Calculated properties

Compound; Space group; Case; Method; Remark; Ionization potential [eV]; measured
hexagonal zinc molybdenum oxide Zn2Mo3O8 (10-10) surface; P63mc; outermost layer 2 O, subsurface Zn2O2, from the bulk band edges; r²SCAN+U; -; 6.58; Zn2Mo3O8 (P63mc): ionisation energy = 6.3 eV (polycrystalline film, UPS)
tetragonal indium selenide In2Se5 (110) surface; I4/m; outermost layer a half-occupied layer of Se, subsurface Se and In2Se2, from the bulk band edges; HSE06 hybrid DFT; -; 6.18; -
cubic rubidium titanium bromide Rb2TiBr6 (111) surface; Fm-3m; outermost layer RbBr3, subsurface Ti, from the bulk band edges; r²SCAN+rVV10; -; 6.29; -
Y3TaO7; Cmcm; (011) surface, ending in O over 2 O, from the bulk band edges; r2SCAN meta-GGA; -; 6.32; -
monoclinic K3DyAs2S8 (110) surface; C2/c; outermost layer K, subsurface As, from the bulk band edges; r²SCAN+rVV10; 4f levels left out; 5.75; -
monoclinic InSb2S4F (20-1) surface; C2/m; outermost layer 2 S, subsurface Sb, from the bulk band edges; HSE06 hybrid DFT; -; 6.06; -
orthorhombic barium yttrium cobalt oxide BaY2CoO5 (100) surface; Pnma; outermost layer 2 O, subsurface Y, from the bulk band edges; r²SCAN+U; -; 4.11; -
trigonal barium vanadium oxide Ba5V5O14 (01-11) surface; P-3m1; outermost layer Ba, subsurface O, from the bulk band edges; r2SCAN meta-GGA; -; 2.02; -
orthorhombic silver palladium rhodium oxide AgPdRhO4 (001) surface; Imma; outermost layer a half-occupied layer of Ag, subsurface 2 O, from the bulk band edges; HSE06 hybrid DFT; -; 5.64; -
Ag2B2Se3S; C2; (001) surface, ending in Se over B, from the bulk band edges; HSE06 hybrid DFT; -; 6.05; -
Li8TaNb7O24; R3; (10-10) surface, ending in 4 O over Li4Nb4O4, from the bulk band edges; r2SCAN meta-GGA; -; 7.72; -
BiSnBS4; P21; (100) surface, ending in half a plane of S over B, from the bulk band edges; r²SCAN+rVV10; -; 5.84; -
monoclinic SrLaO2(O2); Cm; (110) slab, outermost layer O, subsurface O and Sr, from the bulk band edges; HSE06 hybrid DFT; -; 5.55; -
geikielite (MgTiO3); R-3; (0001) surface, ending in Mg over 3 O, from the bulk band edges; HSE06 hybrid DFT; -; 6.81; -
monoclinic ordered CuGaSe1.5S0.5 (110) surface; C2; outermost layer Cu, subsurface Se, from the bulk band edges; r2SCAN meta-GGA; -; 4.98; -
Sr2CrTaO6; Fm-3m; (100) surface, ending in Sr2O2 over CrTaO4, from the bulk band edges; HSE06 hybrid DFT; -; 4.28; -
cubic sodium barium rhenium oxide NaBa2ReO6 (100) surface; Fm-3m; outermost layer NaReO4, subsurface O, from the bulk band edges; r2SCAN meta-GGA; -; 6.94; -
orthorhombic Ba3Sb2O (100) surface; Pbam; outermost layer O, subsurface Ba, from the bulk band edges; HSE06 hybrid DFT; -; 2.01; -
orthorhombic potassium calcium bromide KCaBr3 (010) surface; Pnma; outermost layer a half-occupied layer of KBr, subsurface Br, from the bulk band edges; HSE06 hybrid DFT; -; 7.30; -
cubic iron selenide FeSe2 (111) surface; Pa-3; outermost layer a half-occupied layer of Fe, subsurface Se, from the bulk band edges; r2SCAN meta-GGA; -; 5.67; -
tetragonal ordered Cd0.5Zn0.5SnAs2 (101) surface; I-4; outermost layer a half-occupied layer of As, subsurface Zn, As and Sn, from the bulk band edges; r²SCAN+rVV10; -; 4.77; -
orthorhombic lithium barium copper oxide LiBa2Cu3O6 (111) surface; Fmmm; outermost layer O, subsurface LiCu2O3, from the bulk band edges; r2SCAN meta-GGA; -; 4.17; -
rhombohedral barium calcium ruthenium oxide Ba3CaRuO6 (10-11) surface; R-3c; outermost layer O, subsurface BaCa, from the bulk band edges; r2SCAN meta-GGA; -; 1.90; -
Ge2SiO6; C2/c; (110) surface, ending in O over Ge, from the bulk band edges; HSE06 hybrid DFT; -; 9.11; -